DFT (r2SCAN) run on Sc2GaAl3N6 (scandium gallium aluminum nitride) (P3m1), neutral N vacancy defect (site 6 of 6), 48 atoms per supercell, pure elements as reference finished: ΔEf = 4.43 eV
optPBE-vdW run on α-divanadium pentoxide (Pmmn), substitutional Te on the vanadium site, site fraction 1/8 finished: ΔE_sub = 6.44 eV
DFT (LDA) run on CePd2Si2 (I4/mmm), (100) surface, 8.3 Å film finished: magnetic moment = 0.11 μ_B/atom
r²SCAN+D3(BJ) run on iron germanium telluride (P63/mmc), neutral interstitial Te, 36 atoms per supercell finished: displacement d_max of the most displaced host atom = 0.650 Å
DFT (r2SCAN) run on Na2ThAs2 (sodium thorium arsenide) (P-3m1), (10-11) face, 6.9 Å slab finished: calculated E_gap = 0.69 eV
hybrid DFT (HSE06) run on TiMnIrGe (F-43m), (110) surface, 8.4 Å film finished: highest spin magnetic moment among all atomic sites = 4.144 μB
r²SCAN+D3(BJ) run on MgCd2ZnSe4 (magnesium cadmium zinc selenide) (P3m1), (11-20) face, 10.5 Å slab finished: valence band maximum below the vacuum level = 6.11 eV
r²SCAN+rVV10 run on SnTl2F2Br4 (C2/m) finished: average electron effective mass = 0.61 m₀
HISS run on Sn2Pb2S3Te (100) (P-1), 13.8 Å slab (remark: doubtful: the cells may differ in a second way, such as a distortion that only some of them made, so their differences needn't come from the stated change) finished: calculated direct band gap = 1.643 eV
BEEF-vdW run on ZrAu2 intermetallic (I4/mmm), (100) face, 5.3 Å slab (remark: doubtful) finished: density of electronic states g(E) within roughly 0.2 eV on either side of the Fermi level = 0.747 states/eV per atom
DFT-PBEsol run on CuAgIn2Te4 (copper silver indium telluride) (Pm) finished: density of electronic states g(E) within roughly 0.4 eV on either side of the Fermi level = 0.174 states/eV per atom, enthalpy of mixing ΔH_mix from the R3m end members CuInTe2 and AgInTe2 = 0.263 meV/atom
DFT (r2SCAN) run on Sc3SnO (scandium tin oxide) (P4/mbm) finished: E_form = -1.65 eV per atom
DFT (r2SCAN) run on FrY2F7 (francium yttrium fluoride) (Cmmm), neutral F vacancy defect (site 3 of 3), 30 atoms per supercell, pure elements as reference finished: ΔEf = 6.75 eV
rSCAN run on tetragonal bismuth(III) oxychloride (P4/nmm) finished: average electron effective mass = 0.36 m₀
DFT (r2SCAN) run on NaCl-type cadmium(II) selenide, substitutional Bi on the Cd site, site fraction 1/16 (remark: doubtful) finished: ΔE_sub = 0.47 eV
AM05 run on LiLaGe2 (Pnma), (001) surface, 21.5 Å film (remark: doubtful: it includes the strain energy of another functional's geometry) finished: surface energy = 1.05 J/m2
DFT-PBEsol run on Sc4InSnC2 (scandium indium tin carbide) (P-6m2), substitutional La on the Sc site (site 1 of 2), site fraction 1/16 finished: density of electronic states g(E) within roughly 0.4 eV on either side of the Fermi level = 0.518 states/eV per atom
HSE12 run on Mo2Ru4CuAl (R-3m), neutral Ru vacancy (8-fold site), 32-atom cell finished: density of electronic states g(E) within roughly 0.4 eV on either side of the Fermi level = 0.228 states/eV per atom
MACE-MPA-0 (machine-learned potential) run on Rh4Pt (I4/m), neutral Rh vacancy, 30-atom cell, Pt-rich finished: ΔEf = 1.54 eV
r²SCAN+SOC run on RuIrPd (P3m1), (11-20) surface, 5.4 Å film finished: density of electronic states g(E) within roughly 0.2 eV on either side of the Fermi level = 1.255 states/eV per atom
HISS run on V4Ru4Ni5 intermetallic (I4/m), (101) face, 10.4 Å slab finished: work function Φ = 4.16 eV
hybrid DFT (HSE06) run on scandium monosulphide (11-20) (P63/mmc), 5.4 Å slab (remark: doubtful: it includes the strain energy of another functional's geometry) finished: surface energy = 1.09 J/m2
DFT-PBEsol run on CaZrIr2 (P4/mmm), neutral Ca-on-Zr antisite, 32-atom cell, from the pure elements finished: ΔEf = 2.23 eV
DFT (LDA) run on InAlB2Sb3As (Cm) finished: density of electronic states g(E) within roughly 0.4 eV on either side of the Fermi level = 0.152 states/eV per atom